At the r2SCAN level, In3Ga2AlP6 in Pm (+2.25% shear strain between [010] and [100]) shows a hole mass (harmonic mean over directions) of 0.254 m_e, an energy relative to the unstrained cell of 2.044 meV/atom and a shear stress of 1.270 GPa.